First-principles data

| crystal | space group | system | method | remark | surface energy γ [J/m²] |
|---|---|---|---|---|---|
| Ti4InGeN2 | P-6m2 | (11-20) surface, 4.5 Å film | vdW-DF3-opt1 | doubtful: it includes the strain energy of another functional's geometry | 2.09 |